Simulation summary

* Ba2SrGa2Si2 (#71): DFT (r2SCAN) V/N 29.2 Å^3/atom
* Y2ZrIr3 (#164): DFT (r2SCAN) ħω_p 5.08 eV, Fermi-surface rms average of v_F 5.89 ×10⁵ m/s, product of resistivity and mean free path 12.0 ×10⁻¹⁶ Ω m², smallest intraband plasma frequency 5.02 eV, maximum plasma frequency 5.11 eV, product of resistivity and electron mean free path along the most favourable axis 11.8 ×10⁻¹⁶ Ω m²